Computed values

full-Heusler ScPd2Sn by r2SCAN meta-GGA → mean onsite force constant of the scandium atoms 109 N/m, mean onsite force constant of the palladium atoms 52 N/m, mean onsite force constant of the tin atoms 122 N/m
scandium bromide (ScBr3) (R-3) by r2SCAN+rVV10 → mean onsite force constant of the scandium atoms 139 N/m, mean onsite force constant of the bromine atoms 73 N/m
Sr2CuF6 (Cmce) by r2SCAN meta-GGA → mean onsite force constant of the strontium atoms 136 N/m, mean onsite force constant of the copper atoms 268 N/m, mean onsite force constant of the fluorine atoms 96 N/m
BaSbO(BO3) (Pnma) by r2SCAN meta-GGA → mean onsite force constant of the barium atoms 90 N/m, mean onsite force constant of the antimony atoms 328 N/m, mean onsite force constant of the boron atoms 629 N/m, mean onsite force constant of the oxygen atoms 273 N/m
lanthanum(III) molybdate (La2Mo3O12) (C2/c) by r2SCAN meta-GGA → mean onsite force constant of the lanthanum atoms 165 N/m, mean onsite force constant of the molybdenum atoms 916 N/m, mean onsite force constant of the oxygen atoms 243 N/m
low-temperature trivanadium pentoxide by r2SCAN+U → mean onsite force constant of the vanadium atoms 323 N/m, mean onsite force constant of the oxygen atoms 208 N/m
Ti6C5 (C2/m) by r2SCAN meta-GGA → mean onsite force constant of the titanium atoms 278 N/m, mean onsite force constant of the carbon atoms 250 N/m
Bi3InSe6 (R3m) by r2SCAN+rVV10 → mean onsite force constant of the bismuth atoms 93 N/m, mean onsite force constant of the indium atoms 91 N/m, mean onsite force constant of the selenium atoms 80 N/m
KGd2CuS4 (Cmcm) by r2SCAN meta-GGA → mean onsite force constant of the potassium atoms 34 N/m, mean onsite force constant of the gadolinium atoms 132 N/m, mean onsite force constant of the copper atoms 62 N/m, mean onsite force constant of the sulfur atoms 108 N/m
InAl4Sb5 (Imm2) by r2SCAN+rVV10 → mean onsite force constant of the indium atoms 122 N/m, mean onsite force constant of the aluminum atoms 131 N/m, mean onsite force constant of the antimony atoms 144 N/m
OsSbSe (P21/c) by r2SCAN meta-GGA → mean onsite force constant of the osmium atoms 312 N/m, mean onsite force constant of the antimony atoms 207 N/m, mean onsite force constant of the selenium atoms 221 N/m
Hg2Mn3O8 (C2/m) by r2SCAN+U → mean onsite force constant of the mercury atoms 123 N/m, mean onsite force constant of the manganese atoms 439 N/m, mean onsite force constant of the oxygen atoms 213 N/m
BaMnSe2 (P21/c) by r2SCAN+rVV10 → mean onsite force constant of the barium atoms 69 N/m, mean onsite force constant of the manganese atoms 97 N/m, mean onsite force constant of the selenium atoms 89 N/m
Na3Ca3AlP4 (P63mc) by r2SCAN meta-GGA → mean onsite force constant of the sodium atoms 40 N/m, mean onsite force constant of the calcium atoms 72 N/m, mean onsite force constant of the aluminum atoms 172 N/m, mean onsite force constant of the phosphorus atoms 106 N/m
fluorite-type PtSn2 (Fm-3m) by r2SCAN meta-GGA → mean onsite force constant of the platinum atoms 100 N/m, mean onsite force constant of the tin atoms 115 N/m
TaV2O6 (Amm2) by r2SCAN+U → mean onsite force constant of the tantalum atoms 402 N/m, mean onsite force constant of the vanadium atoms 313 N/m, mean onsite force constant of the oxygen atoms 214 N/m
Ba6Te3Se2S (C2/m) by r2SCAN+rVV10 → mean onsite force constant of the barium atoms 63 N/m, mean onsite force constant of the tellurium atoms 62 N/m, mean onsite force constant of the selenium atoms 55 N/m, mean onsite force constant of the sulfur atoms 47 N/m
X2-erbium monosilicate by r2SCAN meta-GGA → mean onsite force constant of the erbium atoms 255 N/m, mean onsite force constant of the silicon atoms 751 N/m, mean onsite force constant of the oxygen atoms 272 N/m
Mg2Ta2VO8 (C2/c) by r2SCAN+U → mean onsite force constant of the magnesium atoms 180 N/m, mean onsite force constant of the tantalum atoms 581 N/m, mean onsite force constant of the vanadium atoms 204 N/m, mean onsite force constant of the oxygen atoms 236 N/m
Cs3W2Cl9 (P63/mmc) by r2SCAN+U+rVV10 → mean onsite force constant of the cesium atoms 28 N/m, mean onsite force constant of the tungsten atoms 267 N/m, mean onsite force constant of the chlorine atoms 81 N/m
Cu2SiSe3 (Cc) by r2SCAN meta-GGA → mean onsite force constant of the copper atoms 66 N/m, mean onsite force constant of the silicon atoms 205 N/m, mean onsite force constant of the selenium atoms 150 N/m
La2OSe2 (P21/c) by r2SCAN meta-GGA → mean onsite force constant of the lanthanum atoms 134 N/m, mean onsite force constant of the oxygen atoms 100 N/m, mean onsite force constant of the selenium atoms 85 N/m
RuSeS (P213) by r2SCAN meta-GGA → mean onsite force constant of the ruthenium atoms 292 N/m, mean onsite force constant of the selenium atoms 232 N/m, mean onsite force constant of the sulfur atoms 214 N/m
V5Ge3 (P63/mcm) by r2SCAN meta-GGA → mean onsite force constant of the vanadium atoms 171 N/m, mean onsite force constant of the germanium atoms 205 N/m